Q: What does SevenNet-l3i5 (machine-learned potential) give for ordered W0.5Mo0.5Pt [P4/mmm, no. 123]?
A: The polycrystalline shear modulus in the Voigt-Reuss-Hill approximation is 85.93 GPa, the E_VRH is 234.8 GPa, the elastic stiffness constant C11 is 441.5 GPa, the elastic stiffness constant C12 is 163.4 GPa, the elastic stiffness constant C13 is 240.7 GPa and the elastic stiffness constant C33 is 488.6 GPa.

Task: estimate the r2SCAN+rVV10 result for C10H10Br2N2Pd [C2/m, no. 12] (-3% (100) biaxial strain, out-of-plane dimension fixed).
Answer: average nearest-neighbor distance ⟨dNN⟩ 1.251 Å, shortest bond length from H to its first coordination sphere 1.081 Å and longest H–neighbour distance in the first coordination sphere 1.085 Å

Task: estimate the HSE06 result for CoSc2Mg [P4/mmm, no. 123].
Answer: calculated band-gap energy 0.00 eV

Q: What does GGA-PBEsol give for Rh2MnY [P4/mmm, no. 123]?
A: The atomic volume is 16.3 Å^3/atom.

Task: estimate the vdW-DF-cx result for Nb6MoPd [Cmmm].
Answer: electronic density of states near the Fermi level (within about 0.4 eV) 0.857 states/eV per atom

Q: What does HSE06 give for HgAu2SiSSe3 [Cm, no. 8] (remark: doubtful: it relaxed to a cell whose proportions differ from the given one's by over 8%)?
A: The atomic volume is 26.4 Å^3/atom.

Q: What does MACE-MPA-0 (machine-learned potential) give for FeCaOS [Cmc2_1, no. 36]?
A: The bulk elastic modulus is 52 GPa.

Q: What does r²SCAN give for GaCoF6 [R-3]?
A: The E_f is -2.49 eV/atom.